{"compound": "CuMg30ZnO32", "space_group": "P4/mmm, #123", "method": "r²SCAN", "Cu–O nearest-neighbor distance [Å]": 2.01, "Mg–O nearest-neighbor distance [Å]": 2.04, "Zn–O nearest-neighbor distance [Å]": 2.11}